Simulation summary

[transition-state theory on rev-vdW-DF2//r2SCAN+rVV10] amorphous HfO2 surface with an OH density of 6.7 nm⁻², Si2H6 adsorbed, 1.19 nm² cell (remark: not checked against measurements; one patch of a glass that a learned potential made): E_a(molecular desorption, 250 °C) in the Arrhenius rate law = 0.39 eV, log10 of the rate constant for non-dissociative desorption in s⁻¹ at 150 °C = 10.5, log10 of the rate constant for non-dissociative desorption in s⁻¹ at 250 °C = 11.4, log10 of the rate constant for non-dissociative desorption in s⁻¹ at 350 °C = 12.0, log10 of the rate constant for non-dissociative desorption in s⁻¹ at 450 °C = 12.4
[transition-state theory on rev-vdW-DF2//r2SCAN+rVV10] methylated amorphous SiO2 with 2.8 Si-CH3/nm² and 1.4 OH/nm² (model of SiOCH), trihydrido(trimethylamine)aluminium adsorbed on a full inhibitor layer of (dimethylamino)trimethylsilane (bound by SiMe3(NMe2) + H* → SiC3H9* + C2H7N; 0.7 per nm²), 1.45 nm² cell (remark: not checked against measurements; one patch of a glass that a learned potential made; the slab may have a lower form; with estimated vibrations): E_a(molecular desorption, 250 °C) in the Arrhenius rate law = 0.38 eV, log10 of the rate constant for non-dissociative desorption in s⁻¹ at 150 °C = 11.8, log10 of the rate constant for non-dissociative desorption in s⁻¹ at 250 °C = 12.7
[transition-state theory on optB88-vdW//r2SCAN+rVV10] bare W(110), H2O adsorbed on a full inhibitor layer of trimethoxy(phenyl)silane (bound by SiPh(OMe)3 → SiC9H13O3* + ½ H2; 1.3 per nm²), 1.48 nm² cell (remark: r2SCAN+rVV10 missed its lab check on layers' densities and losses; includes a rearrangement of the surface; some of the layer's molecules broke further as it was packed): E_a(molecular desorption, 250 °C) in the Arrhenius rate law = 0.74 eV, log10 of the rate constant for non-dissociative desorption in s⁻¹ at 150 °C = 7.4, log10 of the rate constant for non-dissociative desorption in s⁻¹ at 250 °C = 9.2, log10 of the rate constant for non-dissociative desorption in s⁻¹ at 350 °C = 10.3, log10 of the rate constant for non-dissociative desorption in s⁻¹ at 450 °C = 11.1
[transition-state theory on rev-vdW-DF2//r2SCAN+rVV10] bare Ru(0001), tricarbonyl(trimethylenemethane)ruthenium adsorbed on a full inhibitor layer of butyl(dimethylamino)dimethylsilane (bound by SiMe2(nBu)(NMe2) → SiC8H20N* + ½ H2; 1.9 per nm²), less one molecule per cell,, 1.57 nm² cell (remark: not checked against measurements; with estimated vibrations): E_a(molecular desorption, 250 °C) in the Arrhenius rate law = 3.34 eV, log10 of the rate constant for non-dissociative desorption in s⁻¹ at 150 °C = -21.6, log10 of the rate constant for non-dissociative desorption in s⁻¹ at 250 °C = -14.0, log10 of the rate constant for non-dissociative desorption in s⁻¹ at 350 °C = -8.8